Calculated properties

CuAl2 in I4/mcm, Cl at a vacancy of Al near Al on Cu's site by DFT (PBEsol) (remark: not checked against measurements) → formation energy relative to that of off-center Cl on Cu's site -0.56 eV